First-principles data

As measured, Fe3 Si1 (Fm-3m) has a C44 of 135 GPa (single crystal, 293 K, ultrasonic) and a Debye temperature of 437 K (calorimetric).
Q: What does r2SCAN meta-GGA give for cubic Fe3 Si1 (Fm-3m) (remark: doubtful)?
A: The C44 is 133.5 GPa, the Hill-averaged Poisson ratio is 0.365, the longitudinal acoustic velocity (polycrystalline average) is 5.861 km s⁻¹, the transverse wave speed cT in a polycrystalline solid is 2.702 km s⁻¹ and the elastic-constant Debye temperature TD is 406.2 K.

Q: What does HSE06 hybrid DFT give for a Zn-on-Co substitution in monoclinic Ag1 Co1 F4 (P2/m) (1 out of 4)?
A: The net spin magnetisation per cell is 3 μB and the maximum site-projected spin moment is 3.267 μB.

Task: estimate the B1WC result for a Sb-on-As substitution in cubic As3 Ir1 (Im-3) (1 out of 24).
Answer: calculated largest energy gap near the Fermi level 0.809 eV and calculated occupied-unoccupied gap 0.809 eV

Q: What does HSE06 hybrid DFT give for the trigonal Al1 Ga3 P1 Sb3 (11-20) surface (P3m1) (film thickness 4.2 Å)?
A: The IP is 5.68 eV.